[Meep, on r²SCAN with the gap of HSE06] BaCaZr2O6 (Imm2): metalens zone efficiency at 365 nm = 65.1 %
[an index that was given by hand] AsB₆ (R3̄m), gap: HSE06, wavelength: 365, pitch: 164, height: 292 (remark: with an index that was given by hand): metalens zone efficiency at 365 nm = 89 %, index of refraction of the film at 365 nm = 2.75, imaginary part of the film's refractive index at 365 nm = 0.00
[an index that was given by hand] wurtzite GaP (P63mc), gap: HSE06, wavelength: 365, pitch: 164, height: 292 (remark: with an index that was given by hand): metalens zone efficiency at 365 nm = 18 %, imaginary part of the film's refractive index at 365 nm = 0.40
[Meep, on r²SCAN with the gap of HSE06] perovskite CaHfS₃: metalens zone efficiency at 365 nm = 12.3 %